Calculated properties

reaction RhFCl(g) + e⁻ → RhF⁻(g) + Cl(g) | ωB97M-V//ωB97X-D3(BJ) (remark: not checked against measurements; a ground state's spin is unsure) | thermochemical threshold energy at 0 K: 2.34 eV
electron-impact ion-pair formation from gas-phase InH2(NiPr2) giving InH(NiPr2)⁺ and H⁻ | r2SCAN-D4//ωB97X-D3(BJ) (remark: not checked against measurements) | thermochemical threshold energy at 0 K: 8.08 eV
gas-phase dissociative electron attachment e⁻ + dmp → (CH3)2NCH2CH2⁻ + CH2, parent molecule: 3-dimethylaminopropyl radical | r2SCAN-D4//ωB97X-D3(BJ) (remark: not checked against measurements) | thermochemical threshold energy at 0 K: 3.87 eV
dissociative electron attachment to gas-phase LaBr2(NH2) forming NH2⁻ and LaBr2 | CCSD(T)//ωB97X-D3(BJ) (remark: not checked against measurements) | thermochemical threshold energy at 0 K: 3.55 eV
gas-phase dissociative electron attachment e⁻ + TaCl4(dmae) → TaCl4 + dmae⁻, dmae: 2-dimethylaminoethoxo | r2SCAN-D4//ωB97X-D3(BJ) (remark: not checked against measurements) | thermochemical threshold energy at 0 K: 3.14 eV
formation of the SiH3⁺/Sb(SiH3)2⁻ ion pair in electron collisions with free Sb(SiH3)3 molecules | B2GP-PLYP-D3(BJ)//ωB97X-D3(BJ) (remark: not checked against measurements) | thermochemical threshold energy at 0 K: 8.58 eV
the gas-phase dissociative ionization e⁻ + B(OiPr)3 → B(OiPr)2⁺ + OiPr + 2 e⁻ | r2SCAN-D4//ωB97X-D3(BJ) (remark: not checked against measurements) | thermochemical threshold energy at 0 K: 11.10 eV
dissociative electron attachment to gas-phase SnCl3(OCH2CF3) forming OCH2CF3⁻ and SnCl3 | r2SCAN-D4//ωB97X-D3(BJ) (remark: not checked against measurements) | thermochemical threshold energy at 0 K: 0.53 eV
gas-phase dissociative ionization e⁻ + CF3OCF=CF2 → CF3O⁺ (much stretched) + C2F3 + 2 e⁻, parent molecule: perfluoro(methyl vinyl ether) | ωB97M-V//ωB97X-D3(BJ) (remark: DFT may falsely share the charge between the ion's pieces) | thermochemical threshold energy at 0 K: 17.59 eV
gas-phase dissociative electron attachment e⁻ + AlPhCl → AlCl + Ph⁻ | PBE0-D3(BJ)//ωB97X-D3(BJ) (remark: not checked against measurements) | thermochemical threshold energy at 0 K: 1.06 eV
gas-phase ion-pair formation e⁻ + Zn(NEt2)2 → Zn(NEt2)⁻ + NEt2⁺ (rearranged) + e⁻ | PBE0-D3(BJ)//ωB97X-D3(BJ) (remark: not checked against measurements) | thermochemical threshold energy at 0 K: 6.90 eV
gas-phase dissociative ionization e⁻ + Zn(NEtMe) → Zn⁺ + NEtMe + 2 e⁻ | CCSD(T)//ωB97X-D3(BJ) (remark: not checked against measurements) | thermochemical threshold energy at 0 K: 9.96 eV